Calculated properties

With r²SCAN+U, we obtain for sodium hexachlorotitanate(III) (P2_1/c) a ΔHf of -2.0 eV/atom.
With r²SCAN + spin-orbit coupling, we obtain for holes in BaO7Te2Zn (Ama2) a S (300 K, doping 1e+18 cm⁻³) of 642 μV K⁻¹, a S (300 K, doping 1e+19 cm⁻³) of 444 μV K⁻¹, a S (300 K, doping 1e+20 cm⁻³) of 250 μV K⁻¹ and a S (300 K, doping 1e+21 cm⁻³) of 88 μV K⁻¹.
Calculations on Nb5Si3 (P63/mcm) with r²SCAN (remark: has imaginary modes; without LO-TO splitting) yield a highest phonon wavenumber at q = 0 (without LO–TO splitting) of 436 1/cm.
With r²SCAN, we obtain for Cu2MnGeTe2S2 (C2) an upper limit of the phonon spectrum of 336 1/cm, a highest LO phonon frequency at Γ of 336 1/cm, an average phonon frequency ⟨ω⟩ of 163 1/cm, a θD (from mean phonon frequency) of 313 K, a width of the largest phonon bandgap of 28 1/cm and a zero-point vibrational energy (ZPVE) of 30.4 meV/atom.
Calculations on lithium disilicate (Ccc2) (at 300 kelvin) with r²SCAN yield a median mean free path (MFP) of heat-conducting phonons of 77 nm, a median group speed of heat-conducting phonon modes of 4.1 km s⁻¹ and a median phonon scattering time for heat-carrying modes of 15 ps.
With r²SCAN, we obtain for BiGa2S4 (P4/nnc) (at 300 kelvin) a median group velocity vg of the heat carriers in the most thermally resistive direction of 1.5 km s⁻¹ and a median relaxation time of heat-carrying phonons along the lowest-κ direction of 47 ps.
Calculations on Ca3Ge2Sr (Pmc2_1) with r²SCAN yield a Sr-projected mean phonon frequency of 98 1/cm, a Ca-projected mean phonon frequency of 156 1/cm and a Ge-projected mean phonon frequency of 120 1/cm.
Calculations on AsO3Sc (C2/c) with r²SCAN yield an upper limit of the phonon spectrum of 757 1/cm, a highest LO phonon frequency at Γ of 757 1/cm, an average phonon frequency ⟨ω⟩ of 356 1/cm, a θD (from mean phonon frequency) of 684 K, a width of the largest phonon bandgap of 0 1/cm and a zero-point vibrational energy (ZPVE) of 66.3 meV/atom.
Calculations on BaYAgTe3 (P21/m) with r²SCAN+rVV10 and r²SCAN yield a strongest infrared line wavenumber of 133 1/cm, an IR intensity of the most intense mode of 381 km/mol, a summed IR intensity ΣI_IR of 1097 km/mol and a largest ωLO among the polar modes of 190 1/cm.
With r²SCAN, we obtain for YWN3 (Cmcm) an rms displacement u_rms of Y along [100] at T = 298 K of 0.058 Å, a u_rms(Y) along b at 298 K of 0.076 Å, an Y c-axis RMS displacement at 298 K of 0.069 Å, an rms displacement u_rms of W along [100] at T = 298 K of 0.051 Å, a u_rms(W) along b at 298 K of 0.068 Å and a W c-axis RMS displacement at 298 K of 0.055 Å.
With r²SCAN and HSE06, we obtain for AsCuO4Tl (C2/c) a static k value of 9.
With r²SCAN, we obtain for GeN4SiZn2 (P2_1) (at 300 kelvin) a 50% thermal conductivity accumulation frequency at 100 nm grain size of 105 1/cm and a 90% thermal conductivity accumulation frequency at 100 nm grain size of 189 1/cm.
Calculations on CuGaSTe (I2_12_12_1) (at 600 kelvin) with r²SCAN yield a κL along a in a single 100 nm grain of 1.7 W m-1 K-1, a grain-interior phonon thermal conductivity parallel to b at 100 nm grain size of 1.7 W m-1 K-1 and a lattice thermal conductivity along the c axis within a single 100 nm grain of 1.4 W m-1 K-1.
Calculations on electrons in Ba2O6PdTi (Fm-3m) with HSE06 + spin-orbit coupling yield a S (900 K, doping 1e+18 cm⁻³) of -713 μV K⁻¹, a S (900 K, doping 1e+19 cm⁻³) of -515 μV K⁻¹, a S (900 K, doping 1e+20 cm⁻³) of -317 μV K⁻¹ and a S (900 K, doping 1e+21 cm⁻³) of -124 μV K⁻¹.
Calculations on B2CaS6Sn (R-3) (at 600 kelvin) with r²SCAN yield a κL along a in a single 100 nm grain of 1.2 W m-1 K-1, a grain-interior phonon thermal conductivity parallel to b at 100 nm grain size of 1.2 W m-1 K-1 and a lattice thermal conductivity along the c axis within a single 100 nm grain of 0.84 W m-1 K-1.
With r²SCAN, we obtain for Cd5HgO6 (C2/m) (at 300 kelvin) a 50% thermal conductivity accumulation frequency at 100 nm grain size of 62 1/cm and a 90% thermal conductivity accumulation frequency at 100 nm grain size of 253 1/cm.
Calculations on electrons in Ag2BeSe4Sn (I-4) with r²SCAN + spin-orbit coupling (remark: The undoped crystal's own electrons and holes change the coefficient by 10 μV/K or more up to 10¹⁸ per cm³ at 900 K, and the second set's often at heavier doping and lower temperature too. Those values hang on the gap, and on giving electrons and holes the same relaxation time. r2SCAN usually makes a gap too narrow. HSE06 gives these bands a gap of 1.39 eV) yield a S (600 K, doping 1e+18 cm⁻³) of -332 μV K⁻¹, a S (600 K, doping 1e+19 cm⁻³) of -156 μV K⁻¹ and a S (600 K, doping 1e+20 cm⁻³) of -76 μV K⁻¹.
With r²SCAN+rVV10, we obtain for PdRb2Se2 (Immm) a Pd–Se nearest-neighbor distance of 2.50 Å and a Rb–Se nearest-neighbor distance of 3.47 Å.
With r²SCAN + spin-orbit coupling, we obtain for electrons in F6MgSn2 (P2_1/c) a S (300 K, doping 1e+18 cm⁻³) of -555 μV K⁻¹, a S (300 K, doping 1e+19 cm⁻³) of -359 μV K⁻¹, a S (300 K, doping 1e+20 cm⁻³) of -182 μV K⁻¹ and a S (300 K, doping 1e+21 cm⁻³) of -58 μV K⁻¹.
With HSE06 + spin-orbit coupling, we obtain for electrons in Ba2O16Ti7 (R-3) (remark: The electrons are so heavy that they may hop rather than move in bands, which the calculation assumes) a S (600 K, doping 1e+18 cm⁻³) of -853 μV K⁻¹, a S (600 K, doping 1e+19 cm⁻³) of -655 μV K⁻¹, a S (600 K, doping 1e+20 cm⁻³) of -456 μV K⁻¹ and a S (600 K, doping 1e+21 cm⁻³) of -257 μV K⁻¹.
Calculations on Ca3Ti2O7 (Cmc21) with r²SCAN (remark: signs depend on the cell's orientation) yield a r33 (ionic) of 33.1 pm/V, a r23 (ionic) of 17.0 pm/V, a r42 (ionic) of 16.7 pm/V, a r13 (ionic) of 9.18 pm/V and a r51 (ionic) of 1.36 pm/V.
Calculations on Ca2LaN4Ta (Pmn2_1) (at 300 kelvin) with r²SCAN yield a 50% thermal conductivity accumulation frequency at 100 nm grain size of 65 1/cm and a 90% thermal conductivity accumulation frequency at 100 nm grain size of 199 1/cm.
Calculations on LuY3O6 (C2) with r²SCAN (remark: signs depend on the cell's orientation) yield an e14 component of the piezoelectric stress tensor of 0.01 C/m2, an e16 component of the piezoelectric stress tensor of 0.02 C/m2, an e21 component of the piezoelectric stress tensor of 0.02 C/m2, an e22 component of the piezoelectric stress tensor of 0.03 C/m2, an e23 component of the piezoelectric stress tensor of 0.06 C/m2 and an e25 component of the piezoelectric stress tensor of 0.00 C/m2.
With r²SCAN + spin-orbit coupling, we obtain for holes in germanium telluride (Pnma) (remark: The undoped crystal's own electrons and holes change the coefficient by 10 μV/K or more up to 10¹⁹ per cm³ at 600 K and up to 10²⁰ at 900 K, and the second set's often at heavier doping and lower temperature too. Those values, of which some even have their sign reversed, hang on the gap, and on giving electrons and holes the same relaxation time. r2SCAN usually makes a gap too narrow. HSE06 gives these bands a gap of 0.48 eV) a S (600 K, doping 1e+18 cm⁻³) of 14 μV K⁻¹, a S (600 K, doping 1e+19 cm⁻³) of 258 μV K⁻¹, a S (600 K, doping 1e+20 cm⁻³) of 153 μV K⁻¹ and a S (600 K, doping 1e+21 cm⁻³) of 57 μV K⁻¹.
With r²SCAN, we obtain for Heusler Co2SnTi (Fm-3m) a one-dimensional rms displacement of Co atoms at 0 K of 0.040 Å, a one-dimensional rms displacement of Ti atoms at 0 K of 0.040 Å and a one-dimensional rms displacement of Sn atoms at 0 K of 0.032 Å.
Calculations on FeO3Rb3 (C2/m) with r²SCAN+U yield a net spin moment of 0.0 Bohr magnetons per atom.
With r²SCAN, we obtain for Ba2Ge2OS6Zn (P-42_1m) a refractive index for light polarized perpendicular to the c axis of 2.088 and a n (E ∥ c) of 2.131.
With r²SCAN+U, we obtain for CoCr4MgO8 (I-4m2) (at 600 kelvin) a 50% thermal conductivity accumulation frequency at 100 nm grain size of 110 1/cm and a 90% thermal conductivity accumulation frequency at 100 nm grain size of 268 1/cm.
With r²SCAN+U, we obtain for NiO7P2Zn (P-1) an upper limit of the phonon spectrum of 1263 1/cm, a highest LO phonon frequency at Γ of 1254 1/cm, an average phonon frequency ⟨ω⟩ of 491 1/cm, a θD (from mean phonon frequency) of 942 K, a width of the largest phonon bandgap of 165 1/cm and a zero-point vibrational energy (ZPVE) of 91.3 meV/atom.
With r²SCAN, we obtain for SrIn2SnO6 (R-3) a strongest infrared line wavenumber of 411 1/cm, an IR intensity of the most intense mode of 3076 km/mol, a summed IR intensity ΣI_IR of 5721 km/mol and a largest ωLO among the polar modes of 595 1/cm.
With r²SCAN, we obtain for TbGa3 (P63/mmc) a Tb c-axis RMS displacement at 298 K of 0.085 Å, a u_rms of Tb perpendicular to c at 298 K of 0.081 Å, a Ga c-axis RMS displacement at 298 K of 0.084 Å and a u_rms of Ga perpendicular to c at 298 K of 0.094 Å.
Calculations on CaBi2SnO6 (R3) with r²SCAN yield a largest longitudinal piezoelectric stress constant of 4.57 C/m2, a largest longitudinal piezoelectric charge coefficient of 194 pC/N, a largest piezoelectric shear constant d of 379 pC/N, a magnitude of dh of 33.1 pC/N, a maximum longitudinal piezoelectric voltage coefficient of 136 mV m/N and a maximum thickness-mode electromechanical coupling coefficient k_t² of 40.6 %.